As$_2$O$_5$ (110)/P (010) heterojunction by r2SCAN+rVV10 with HSE06 band edges → valence band offset (As$_2$O$_5$ relative to P) -3.06 eV, conduction band offset (As$_2$O$_5$ relative to P) 0.33 eV
SrCuAs (0001)/In$_2$Si$_2$O$_7$ (010) heterojunction by r2SCAN+rVV10 with HSE06 band edges → valence band offset (SrCuAs relative to In$_2$Si$_2$O$_7$) 2.63 eV, conduction band offset (SrCuAs relative to In$_2$Si$_2$O$_7$) -1.63 eV
Si (111)/BiPO$_4$ (0001) heterojunction by r2SCAN+rVV10 with HSE06 band edges → valence band offset (Si relative to BiPO$_4$) 2.36 eV
CsCl (110)/hexagonal MoS$_2$ (0001) heterojunction by r2SCAN+rVV10 with HSE06 band edges → valence band offset (CsCl relative to MoS$_2$) -1.08 eV, conduction band offset (CsCl relative to MoS$_2$) 4.06 eV
CuGaSe$_2$ (110)/AlP (110) heterojunction by HSE06 → valence band offset (CuGaSe$_2$ relative to AlP) 0.62 eV
KHoS$_2$ (10$\bar{1}$4)/ZnSnAs$_2$ (110) heterojunction by r2SCAN+rVV10 with HSE06 band edges (remark: 4f levels left out) → valence band offset (KHoS$_2$ relative to ZnSnAs$_2$) -1.18 eV, conduction band offset (KHoS$_2$ relative to ZnSnAs$_2$) 1.36 eV
CrSi$_2$ (10$\bar{1}$0)/CuInTe$_2$ (110) heterojunction by r2SCAN+rVV10 with HSE06 band edges → valence band offset (CrSi$_2$ relative to CuInTe$_2$) 0.23 eV, conduction band offset (CrSi$_2$ relative to CuInTe$_2$) 0.78 eV
WS$_2$ (0001)/Ag$_2$BaS$_2$ (0001) heterojunction by r2SCAN+rVV10 with HSE06 band edges → valence band offset (WS$_2$ relative to Ag$_2$BaS$_2$) -0.29 eV, conduction band offset (WS$_2$ relative to Ag$_2$BaS$_2$) -0.77 eV
F-43m GaAs(110) on I-42d CuInS2(110) by r2SCAN+rVV10 with dielectric-dependent hybrid r2SCAN band edges → valence band offset (GaAs relative to CuInS$_2$) 0.40 eV
cubic HfO$_2$ (110)/cubic CdS (110) heterojunction by r2SCAN+rVV10 with HSE06 band edges → valence band offset (HfO$_2$ relative to CdS) -1.14 eV, conduction band offset (HfO$_2$ relative to CdS) 2.18 eV
CuGaTe$_2$ (110)/InGaAs$_2$ (112) [zincblende (110)] heterojunction, fit 2 by r2SCAN+rVV10 (remark: not checked against measurements) → valence band offset (CuGaTe$_2$ relative to InGaAs$_2$) 0.40 eV, conduction band offset (CuGaTe$_2$ relative to InGaAs$_2$) 0.77 eV
CaNb$_2$O$_4$ (100)/BaZrN$_2$ (001) heterojunction by r2SCAN+rVV10 with HSE06 band edges → valence band offset (CaNb$_2$O$_4$ relative to BaZrN$_2$) 0.88 eV, conduction band offset (CaNb$_2$O$_4$ relative to BaZrN$_2$) 0.99 eV
Fm-3m NaF(100) on P4/nmm NdOCl(001) by r2SCAN+rVV10 with HSE06 band edges (remark: 4f levels left out) → valence band offset (NaF relative to NdOCl) -0.35 eV, conduction band offset (NaF relative to NdOCl) 2.55 eV
tetragonal HfO$_2$ (001)/hexagonal BN (0001) heterojunction by r2SCAN+rVV10 with HSE06 band edges → valence band offset (HfO$_2$ relative to BN) -2.25 eV, conduction band offset (HfO$_2$ relative to BN) -1.47 eV
rhombohedral CuAlO$_2$ (01$\bar{1}$2)/TiCoSb (110) heterojunction by r2SCAN+rVV10 with HSE06 band edges → valence band offset (CuAlO$_2$ relative to TiCoSb) -1.63 eV, conduction band offset (CuAlO$_2$ relative to TiCoSb) 0.46 eV
F-43m ZnTe(110) on F-43m CdSe(110) by r2SCAN+rVV10 → valence band offset (ZnTe relative to CdSe) 0.84 eV; vs experiment: the interface of ZnTe with CdSe: valence band offset = 0.64 eV (in size)